Calculated properties

Calculations on an In atom (bonded to 5 O and 1 H; to 5 O without the defect; 2.08 Å from the defect) at interstitial H (charge -1; as H on metal; nearest metals Zn at 1.9 Å, Ga at 2.0 Å, In at 2.1 Å, In at 3.1 Å and In at 3.1 Å) in amorphous In-Ga-Zn oxide (In:Ga:Zn = 10:1:1) with DFT-r2SCAN (remark: such values missed their lab check, which had only other elements; a learned potential made the glass; usually not the lowest form at this charge; the sign means little, as η is near 1) yield a ¹¹⁵In C_Q of -119 MHz and an EFG asymmetry parameter η of 0.91.
With HSE06 on r2SCAN geometries, we obtain for an In atom (bonded to 6 O at 2.08 to 2.33 Å) in amorphous In-Zn oxide (In:Zn = 1:2) (defect-free, quenched sample 7) (remark: such values missed their lab check, which had only other elements; a learned potential made the glass) a ¹¹⁵In C_Q of 287 MHz.
With LAK on r2SCAN geometries, we obtain for an In atom (bonded to 6 O; 3.35 Å from the defect) at an O vacancy with one H 4.1 Å away (charge +1; as H on metal; the missing O was bonded to 4 In; the metals nearest to the vacant site are In at 2.2 Å, In at 2.3 Å, In at 2.5 Å, In at 2.7 Å and Zn at 2.9 Å) in indium zinc oxide (amorphous, 5 In per 1 Zn) (remark: such values missed their lab check, which had only other elements; a learned potential made the glass) a ¹¹⁵In C_Q of 173 MHz.
Calculations on an In atom (neighbours O at 2.07, 2.08, 2.12, 2.17 and 2.21 Å; nearest metal In at 3.12 Å; 2.23 Å from the defect) at an O vacancy (charge +2; the missing O was bonded to 3 In; nearest metals In at 2.0 Å, In at 2.1 Å, In at 2.2 Å, In at 3.4 Å and In at 3.6 Å) in am-In2O3 with LAK on r2SCAN geometries (remark: such values missed their lab check, which had only other elements; a learned potential made the glass) yield a ¹¹⁵In C_Q of -145 MHz and an EFG asymmetry parameter η of 0.20.
With HSE06 on r2SCAN geometries, we obtain for an In atom (with a share of the trapped electrons; neighbours O at 2.09, 2.10 and 2.18 Å; nearest metal In at 2.81 Å; 2.47 Å from the defect) at an O vacancy holding one H (charge -1; as H on metal; the missing O was bonded to 3 In and 1 Zn; nearest metals Zn at 2.1 Å, In at 2.3 Å, In at 2.5 Å, In at 2.5 Å and In at 2.8 Å) in reduced-density amorphous InGaZnO4 (ρ = 5.53 g cm⁻³) (remark: such values missed their lab check, which had only other elements; a learned potential made the glass; it may ionize in a larger cell; metals trap two of the electrons, and in HSE06 such forms are almost never as stable as charge +1) a ¹¹⁵In C_Q of 307 MHz and an EFG asymmetry parameter η of 0.51.
With LAK on r2SCAN geometries, we obtain for an In atom (bonded to 6 O; 3.85 Å from the defect) at an O vacancy holding two H (charge 0; as two H on metals; the missing O was bonded to 1 In, 2 Ga and 1 Zn; nearest metals Ga at 1.7 Å, Zn at 1.8 Å, In at 2.2 Å, Ga at 3.1 Å and In at 3.7 Å) in non-crystalline In–Ga–Zn oxide with [In]:[Ga]:[Zn] = 2:1:1 (remark: such values missed their lab check, which had only other elements; a learned potential made the glass) a ¹¹⁵In C_Q of 104 MHz.
With DFT-r2SCAN, we obtain for an In atom (bonded to 6 O; 3.47 Å from the defect) at interstitial H (charge -1; as a hydroxyl; nearest metals Ga at 2.3 Å, Ga at 2.4 Å, In at 2.5 Å, Ga at 2.6 Å and In at 2.9 Å) in non-crystalline In–Ga–Zn oxide with [In]:[Ga]:[Zn] = 1:2:1 (remark: such values missed their lab check, which had only other elements; a learned potential made the glass; metals trap two of the electrons, and in HSE06 such forms are almost never as stable as charge +1; includes a lasting rearrangement of the glass) a ¹¹⁵In C_Q of 283 MHz and an EFG asymmetry parameter η of 0.55.
Calculations on an In atom (bonded to 5 O at 2.05 to 2.28 Å) in amorphous In-Zn oxide (In:Zn = 2:1) (defect-free, quenched sample 5) with HSE06 on r2SCAN geometries (remark: such values missed their lab check, which had only other elements; a learned potential made the glass) yield a ¹¹⁵In C_Q of -270 MHz.
With LAK on r2SCAN geometries, we obtain for an In atom (bonded to 6 O; 3.61 Å from the defect) at interstitial H (charge -1; as a hydroxyl; nearest metals Ga at 2.3 Å, In at 2.4 Å, Ga at 2.6 Å, In at 2.6 Å and In at 3.4 Å) in indium gallium oxide (amorphous, 3 In per 1 Ga) (remark: such values missed their lab check, which had only other elements; a learned potential made the glass; it may ionize in a larger cell; metals trap two of the electrons, and in HSE06 such forms are almost never as stable as charge +1; the sign means little, as η is near 1) a ¹¹⁵In C_Q of 187 MHz.
With HSE06 on r2SCAN geometries, we obtain for an In atom (bonded to 6 O; 3.96 Å from the defect) at an O vacancy (charge 0; the missing O was bonded to 2 In and 2 Zn; nearest metals In at 1.6 Å, Zn at 1.8 Å, In at 2.3 Å, Zn at 2.5 Å and Zn at 3.4 Å) in non-crystalline In–Ga–Zn oxide with [In]:[Ga]:[Zn] = 2:1:3 (remark: such values missed their lab check, which had only other elements; a learned potential made the glass) a ¹¹⁵In C_Q of 151 MHz.
Calculations on an In atom (bonded to 5 O; to 6 O without the defect; 2.46 Å from the defect) at an O vacancy holding one H (charge +1; as H on metal; the missing O was bonded to 1 In, 1 Ga and 2 Zn; nearest metals Ga at 1.9 Å, Zn at 2.3 Å, In at 2.5 Å, Zn at 2.6 Å and Ga at 3.2 Å) in amorphous In-Ga-Zn oxide (In:Ga:Zn = 3:2:1) with LAK on r2SCAN geometries (remark: such values missed their lab check, which had only other elements; a learned potential made the glass; includes a lasting rearrangement of the glass; the sign means little, as η is near 1) yield a ¹¹⁵In C_Q of 144 MHz.
With DFT-r2SCAN, we obtain for an In atom (neighbours O at 2.06, 2.13, 2.16 and 2.20 Å; H at 1.85 Å; nearest metal Zn at 3.10 Å; 1.85 Å from the defect) at an O vacancy holding one H (charge -1; as H on metal; the missing O was bonded to 4 In; nearest metals In at 1.8 Å, In at 1.9 Å, In at 2.1 Å, In at 2.8 Å and Ga at 3.7 Å) in non-crystalline In–Ga–Zn oxide with [In]:[Ga]:[Zn] = 5:1:3 (remark: such values missed their lab check, which had only other elements; a learned potential made the glass; it may ionize in a larger cell; metals trap two of the electrons, and in HSE06 such forms are almost never as stable as charge +1) a ¹¹⁵In C_Q of 141 MHz and an EFG asymmetry parameter η of 0.54.
With DFT-r2SCAN, we obtain for an In atom (bonded to 5 O at 2.03 to 2.23 Å) in amorphous In-Ga oxide (In:Ga = 1:2) (defect-free, quenched sample 7) (remark: such values missed their lab check, which had only other elements; a learned potential made the glass) a ¹¹⁵In C_Q of -288 MHz and an EFG asymmetry parameter η of 0.76.
Calculations on an In atom (bonded to 6 O; 2.68 Å from the defect) at interstitial H (charge -1; as H on metal; nearest metals In at 1.8 Å, In at 2.3 Å, In at 2.7 Å, In at 3.0 Å and Ga at 3.2 Å) in amorphous In-Ga-Zn oxide (In:Ga:Zn = 3:1:1) with DFT-r2SCAN (remark: such values missed their lab check, which had only other elements; a learned potential made the glass; usually not the lowest form at this charge) yield a ¹¹⁵In C_Q of 178 MHz and an EFG asymmetry parameter η of 0.29.
Calculations on an In atom (bonded to 6 O; 3.32 Å from the defect) at interstitial H (charge -1; as H on metal; nearest metals Ga at 1.8 Å, In at 1.9 Å, Ga at 2.5 Å, Ga at 2.9 Å and Ga at 3.1 Å) in indium gallium oxide (amorphous, 2 In per 1 Ga) with DFT-r2SCAN (remark: such values missed their lab check, which had only other elements; a learned potential made the glass; usually not the lowest form at this charge) yield a ¹¹⁵In C_Q of -274 MHz and an EFG asymmetry parameter η of 0.49.
Calculations on an In atom (bonded to 5 O and 1 H; to 5 O without the defect; 2.10 Å from the defect) at an O vacancy holding two H (charge 0; as two H on metals; the missing O was bonded to 4 In; nearest metals In at 2.1 Å, In at 2.2 Å, In at 2.5 Å, In at 2.5 Å and Ga at 3.6 Å) in amorphous In-Ga-Zn oxide (In:Ga:Zn = 3:1:2) with DFT-r2SCAN (remark: such values missed their lab check, which had only other elements; a learned potential made the glass) yield a ¹¹⁵In C_Q of 210 MHz and an EFG asymmetry parameter η of 0.42.
Calculations on an In atom (bonded to 5 O; 3.41 Å from the defect) at an O vacancy with one H 3.5 Å away (charge -1; as H on metal; the missing O was bonded to 1 In, 1 Ga and 1 Zn; the metals nearest to the vacant site are Zn at 1.7 Å, In at 1.9 Å, In at 2.4 Å, Zn at 3.3 Å and In at 3.4 Å) in non-crystalline In–Ga–Zn oxide with [In]:[Ga]:[Zn] = 2:1:2 with HSE06 on r2SCAN geometries (remark: such values missed their lab check, which had only other elements; a learned potential made the glass; it may ionize in a larger cell; metals trap two of the electrons, and in HSE06 such forms are almost never as stable as charge +1) yield a ¹¹⁵In C_Q of 192 MHz.
Calculations on an In atom (bonded to 6 O; 3.73 Å from the defect) at an O vacancy with one H 3.5 Å away (charge -1; as H on metal; the missing O was bonded to 2 In and 1 Ga; the metals nearest to the vacant site are In at 1.7 Å, In at 1.8 Å, In at 2.1 Å, In at 3.0 Å and In at 3.6 Å) in non-crystalline In–Ga–Zn oxide with [In]:[Ga]:[Zn] = 4:1:1 with HSE06 on r2SCAN geometries (remark: such values missed their lab check, which had only other elements; a learned potential made the glass; it may ionize in a larger cell; metals trap two of the electrons, and in HSE06 such forms are almost never as stable as charge +1) yield a ¹¹⁵In C_Q of -141 MHz.
With HSE06 on r2SCAN geometries, we obtain for an In atom (neighbours O at 2.12, 2.15, 2.20 and 2.23 Å; H at 1.85 Å; nearest metal In at 3.30 Å; 1.85 Å from the defect) at an O vacancy holding one H (charge +1; as H on metal; the missing O was bonded to 2 In and 2 Ga; nearest metals Ga at 2.1 Å, In at 2.2 Å, Ga at 2.4 Å, In at 2.9 Å and In at 3.4 Å) in indium gallium oxide (amorphous, 1 In per 1 Ga) (remark: such values missed their lab check, which had only other elements; a learned potential made the glass; the structure isn't a minimum in HSE06) a ¹¹⁵In C_Q of 222 MHz and an EFG asymmetry parameter η of 0.48.
Calculations on an In atom (bonded to 6 O at 2.07 to 2.33 Å) in non-crystalline In–Ga–Zn oxide with [In]:[Ga]:[Zn] = 1:4:1 (quenched structure 7, no defects) with HSE06 on r2SCAN geometries (remark: such values missed their lab check, which had only other elements; a learned potential made the glass) yield a ¹¹⁵In C_Q of 113 MHz.